Computed values

transition-state theory on rev-vdW-DF2//r2SCAN+rVV10 run on dried amorphous SiO2, with strained, exposed Si and 1.4 free OH per nm², reaction Ru(tmm)(CO)3 → Ru(tmm)(CO)2* + CO (Ru(tmm)(CO)3 = tricarbonyl(trimethylenemethane)ruthenium) at a full inhibitor layer of aniline (bound by aniline → C6H6N* + H*; 1.4 per nm²), 1.45 nm² cell, gas at 10 Pa (remark: not checked against measurements; an unconfirmed saddle; one patch of a glass that a learned potential made; the slab has a lower form; with estimated vibrations) finished: log10 of the rate constant of the reaction from the adsorbed state in s⁻¹ (250 °C) = -4.4